At the rev-vdW-DF2//r2SCAN+rVV10 level, the reaction O-H* + Ta(NMe2)5 → O-Ta(NMe2)4* + HNMe2 (first ligand exchange) on wurtzite ZnO(10-10) with a hydroxylated surface: terminal OH 3.0 nm⁻², bridging OH 3.0 nm⁻², H2O 3.0 nm⁻² (periodic surface cell, 1.34 nm²) (remark: r2SCAN+rVV10 missed its lab check on barriers; a barrierless path may exist; the path ends above the lowest product, and the step's own rise may be far lower) shows an overall barrier (largest rise from any state to a later one, desorption included) of 0.75 eV.
At the HSE06 level, a Si dangling bond (backed by two Si and one Ge, a model of the Pb1 centre) near the interface of SiO2 on Si0.75Ge0.25(001) strained to Si (1.0 Å into the Si0.75Ge0.25 from interface 1, total charge 0, reaction: Si-Cl + H2O → Si-OH + HCl) (remark: one path at one site in one model; not checked against measurements) shows a forward barrier of 1.24 eV, a reverse barrier of 0.67 eV and a reaction energy (final less initial state) of 0.57 eV.
At the r2SCAN level, an In atom (bonded to 6 O; 3.90 Å from the defect) at interstitial H (charge -1; as H on metal; nearest metals In at 1.8 Å, In at 2.2 Å, Zn at 2.8 Å, In at 3.2 Å and Ga at 3.4 Å) in amorphous 3:2:1 indium-gallium-zinc oxide (remark: not checked against measurements; a learned potential made the glass; usually not the lowest form at this charge; without the cell's charged background, about 0.2 eV higher per unit of positive charge; with the core hole its sign may differ) shows an initial-state In 1s binding-energy shift (relative to its element's mean in the defect-free film) of -0.31 eV and an initial-state In 1s binding-energy shift (relative to the same atom without the defect) of 0.00 eV.
At the r2SCAN+rVV10 level, the band of the C-C stretch of CH3 bonded to C (mixed with the N-C stretch of CH3 bonded to N; the higher in wavenumber of 2 such; one mode per cell) at the reacting site before the step O-H* + O-Hf(NEtMe)3* → (O)2Hf(NEtMe)2* + HNEtMe (earlier: Hf(NEtMe)4 binds at O-H and loses NEtMe as HNEtMe) on a-SiO2 surface at a coverage of 4.1 OH/nm² (supercell cross-section 1.5 nm²) (remark: such values missed their lab check in r2SCAN+rVV10; one small patch, and a learned potential made the glass) shows a harmonic wavenumber of 1037 cm-1.
According to r2SCAN on HSE06 geometries, the boron–indium complex (B_Ga–In_Ga) in hexagonal GaN (charge +1, spin 1/2, about C1 symmetry, nucleus: Ga with 4 N at 1.91 to 1.93 Å, 1.93 Å from the atom with the most spin) has a quadrupole coupling eQVzz/h of ⁶⁹Ga of 11.4 MHz and a net spin on the atom (in its Voronoi cell) of -0.006 electrons.
According to HSE06 on r2SCAN geometries, an O atom (bonded to 2 In and 2 Zn; 3.65 Å from the defect) at interstitial H (charge +1; as a hydroxyl; nearest metals In at 2.4 Å, In at 2.4 Å, Ga at 2.4 Å, Zn at 2.6 Å and Zn at 3.2 Å) in amorphous In-Ga-Zn oxide (In:Ga:Zn = 3:1:2) (remark: such values missed their lab check; a learned potential made the glass; the sign means little, as η is near 1) has a quadrupole coupling C_Q of ¹⁷O of 1.08 MHz.
At the r2SCAN+rVV10 level, a bilayer of H-MoSeTe (Te-Mo-Se from the bottom) on H-MoSeTe (Se-Mo-Te from the bottom) with its upper layer shifted 5/6 of the cell's long diagonal from AbA AcA stacking (sites lettered from the bottom, anions in capitals, AbA BaB is at 1/3) (remark: not checked against measurements) shows an energy relative to AbA BaB stacking of 61.48 meV per unit cell and an interlayer spacing between the facing atomic planes of 4.042 Å.
According to ωB97M-V without VV10//ωB97X-D3(BJ), gaseous Hf(NMe2)3(OSiH3) (name: tris(dimethylamido)(siloxo)hafnium) (remark: not checked against measurements) has a mean static electronic polarizability of 26.3 Å³.
At the r2SCAN with semicore states level, a Zn atom (bonded to 4 O at 1.88 to 2.07 Å) in amorphous indium-zinc oxide (1:1 In:Zn) (defect-free, melt-quenched sample 6) (remark: such values missed their lab check; a learned potential made the glass) shows a quadrupole coupling C_Q of ⁶⁷Zn of -31.2 MHz.
According to r2SCAN+rVV10//rev-vdW-DF2, the reaction Mo(N(CH3)2)4* → Mo(CH3NCH2)(N(CH3)2)3* + H* on Mo(110) precovered with 9.1 CO per nm² (1.75 nm² cell) (remark: the same calculation in rev-vdW-DF2 missed its lab check on clean surfaces' barriers) has an activation barrier from the adsorbed reactant of 0.31 eV.
At the LAK on r2SCAN geometries level, an O atom (bonded to 1 In and 2 Ga at 1.86 to 2.15 Å) (the higher in coupling of 2 such) in amorphous indium-gallium oxide (2:1 In:Ga) (defect-free, melt-quenched sample 4) (remark: such values missed their lab check; a learned potential made the glass) shows a quadrupole coupling C_Q of ¹⁷O of 5.93 MHz.
According to r2SCAN ΔSCF on r2SCAN+rVV10 geometries, a Cl atom (in Cl2MoO2; bonded to Mo; one of 2 alike) of reacted MoO2Cl2 (turned into BrCl2MoO2 (with Br from the slab, on Si)) on dimerized Si(100) (2×1) with a monolayer of Br, one on each dimer atom (θ = 0.85 nm⁻²) (remark: not checked against measurements; other products may be lower) has an initial-state part of the Cl 2p3/2 shift (relative to Cl bonded to Mo in gaseous MoO2Cl2) of -0.74 eV.
At the r2SCAN ΔSCF level, the nitrogen–silicon complex (N_Ge–Si_Ge) in α-Ge (at the measured lattice, charge +1, atom: Si with 1 N at 1.91 Å and 3 Ge at 2.47 Å, part of the defect) (remark: such values missed their lab check; one k-point can split like atoms by about 0.3 eV; the frozen core may make Si's shifts 10 to 20% too large) shows an initial-state part of the Si 2p shift (relative to Si on Ge's site at charge 0) of 1.01 eV.
At the ωB97M-V/SMD//B3LYP-D4 with no outer waters level, aqueous [Zr(C3H7NO2)(OH)4(H2O)] (distorted octahedral, singlet, ligand bound by 1 carboxyl O, protonated at amine N; ligand, in any protonation state: β-alaninate) shows a HOMO energy of -10.136 eV, a LUMO energy (may be a diffuse state) of 0.661 eV, a continuum solvation energy of -284.4 kJ/mol and a dipole moment of 25.12 D.
According to B3LYP-D4/C-PCM, the aqueous cleavage of the Ge-Ge bond of Ge(OGeH3)2(GeH3)-GeH3 (a cluster model of germanium under its native oxide) by F⁻ (3 extra explicit H2O, [etchant] = 1 M, direct route, no adduct) (remark: this method missed its lab check; ωB97M-V's barriers for Ge and SiGe are far above those from measured etch rates) has a Gibbs energy rise at 25 °C (between the two points that set ωB97M-V's barrier) of 137.3 kJ/mol.
According to HSE06 ΔSCF on r2SCAN+rVV10 geometries, a surface O atom (bonded to 3 Al; 2.4 Å below the adsorbate-free surface's top heavy atom) beside reacted HfCl4 (split into Cl3Hf (on F) and Cl (on Al)) on fluorinated α-Al2O3(1-102) with 8.2 terminal and 8.2 bridging F per nm² (θ = 0.82 nm⁻²) (remark: its lab check passed, but had no case like this; the surface is metastable, as it has a lower form; other products may be lower) has a core-level O 1s binding energy (from the vacuum level of the adsorbate-free surface, calibrated to one measured line) of 540.01 eV and a core-level O 1s binding-energy shift (relative to the substrate's own line) of -1.20 eV.
At the HSE06 level, O on N's site next to Ti on Al's site in wurtzite AlN (space group P63mc) (charge -1, spin 3/2, about C1 symmetry, nucleus: Al with 4 N at 1.87 to 1.90 Å, 5.3 Å from the atom with the most spin) shows a quadrupole coupling eQVzz/h of ²⁷Al of 2.57 MHz, a field-gradient asymmetry η of 0.77, a net spin on the atom (in its Voronoi cell) of 0.009 electrons, a net s spin on the atom (in its PAW sphere) of 0.003 electrons, a net p spin on the atom (in its PAW sphere) of 0.003 electrons and a net d spin on the atom (in its PAW sphere) of 0.001 electrons.
According to r2SCAN, an O atom (bonded to 3 Ga; 3.95 Å from the defect) at an O vacancy holding two H (charge +2; as one H on metal and a hydroxyl; the missing O was bonded to 2 In and 2 Ga; nearest metals Ga at 2.0 Å, In at 2.3 Å, Ga at 2.3 Å, In at 3.0 Å and In at 3.3 Å) in amorphous indium-gallium oxide (1:1 In:Ga) (remark: not checked against measurements; a learned potential made the glass; without the cell's charged background, about 0.2 eV higher per unit of positive charge; with the core hole its sign may differ) has an initial-state O 1s binding-energy shift (relative to its element's mean in the defect-free film) of 0.88 eV and an initial-state O 1s binding-energy shift (relative to the same atom without the defect) of 0.84 eV.
At the r2SCAN level, B on C's site next to interstitial F in 4H-SiC (space group P63mc) (4H polytype, charge +1, Cs symmetry) shows a bond length B-F (at the defect) of 1.437 Å and a net spin moment of 1 μB.
According to harmonic transition-state theory on RPBE//rev-vdW-DF2, CH2OH* dissociation into CH2* and OH* on Rh(100) has a log10 of the forward rate constant in s⁻¹ (200 °C) of 5.1, a log10 of the forward rate constant in s⁻¹ (300 °C) of 6.4, a log10 of the forward rate constant in s⁻¹ (400 °C) of 7.4 and a log10 of the backward rate constant in s⁻¹ (300 °C, per site at unit coverages) of 1.9.
According to HSE06, missing oxygen atom in amorphous In-Ga-Zn oxide with In, Ga and Zn in the atomic ratio 3:1:1 (E_F at the CBM, referenced to ½O2) (remark: a learned potential made the glass; not checked against measurements) has a standard deviation over samples of the lowest formation energy plus long-range migration barrier (charge +2) of 0.31 eV.
At the optB86b-vdW on r2SCAN geometries level, vacancy-mediated migration of platinum in NbB2 (space group P6/mmm) (Nb-site substitutional–vacancy pair, vacancy also on the Nb site) (remark: the same calculation in r2SCAN missed its lab check) shows an activation energy of diffusion at a fixed vacancy concentration of 4.44 eV.
At the r2SCAN level, an O atom (neighbours Zn at 1.90 Å (which has 3 O), Zn at 2.00 Å (4 O), In at 2.05 Å (4 O); 2.77 Å from the defect) at an O vacancy with one H 2.7 Å away (charge 0; as H on metal; the missing O was bonded to 1 In and 3 Zn; the metals nearest to the vacant site are Zn at 1.9 Å, Zn at 2.0 Å, In at 2.2 Å, Zn at 2.2 Å and Zn at 3.1 Å) in amorphous 5:1:6 indium-gallium-zinc oxide (remark: not checked against measurements; a learned potential made the glass; it may ionize in a larger cell; this form is never the stable one in HSE06) shows an isotropic ¹⁷O hyperfine coupling of -57.8 MHz, a principal ¹⁷O hyperfine value (smallest in size) of -53.7 MHz, a principal ¹⁷O hyperfine value (middle in size) of -54.6 MHz and a principal ¹⁷O hyperfine value (largest in size) of -65.1 MHz.
According to PBEsol, substitutional Ru on the Cu site at the coincidence-site interface of Al-terminated θ-CuAl2(001) and N-terminated WC-structured TaN(0001) (one solute per 1.08 nm² of interface, lattice-matched at 3:15 surface cells with a 15° twist, mismatch strain of 0.1% and -3.7% taken up by TaN) (remark: not checked against measurements; an idealized interface, with no sites tried inside the TaN) has a segregation energy from a substitutional site in bulk CuAl2 (negative if bound) (most stable site) of -0.30 eV.